interstitial F at the Σ11 symmetric tilt grain boundary (113)[1-10] in NiSi<sub>2</sub> with the fluorite (CaF2) structure, area per solute atom of 0.72 nm²; PBEsol (remark: not checked against measurements); segregation energy from an interstitial site in bulk NiSi2 (negative if bound) (most stable site) -1.95 eV
C interstitial at the coincidence-site interface between Si-terminated NiSi<sub>2</sub>(111) and Ta-terminated WC-type TaN(0001), areal solute density 1/0.88 nm⁻², commensurate 7:12 surface cells, θ = 10.9°, ε(TaN) = -1%, -1%; RPBE (remark: not checked against measurements; an idealized interface, with no sites tried inside the TaN); segregation energy from an interstitial site in bulk NiSi2 (negative if bound) (most stable site) -2.54 eV
interstitial B at the coincidence interface of Si-terminated NiSi2(111) with Ti-terminated TiN(111), lowest-energy interstitial site, 1 solute per 0.88 nm², 7:12 surface-cell coincidence, twist 10.9°, TiN strain -2.8% and -2.8%; r²SCAN (remark: not checked against measurements; an idealized interface, with no sites tried inside the TiN); segregation energy from an interstitial site in bulk NiSi2 (negative if bound) -3.25 eV